First-principles data

AM05 predicts that a neutral Ni vacancy in Ni2HfGe2 (I4/mmm) (25-atom cell, from the pure elements) (remark: doubtful: it includes the strain energy of another functional's geometry) has a formation energy of 0.5 eV.